Mn3AlN (Pm-3m): theory against experiment

Band gap
- calculated, r²SCAN+rVV10: 0.00 eV
- calculated, r²SCAN: 0.00 eV
- measured: 0 eV (a metal, no gap)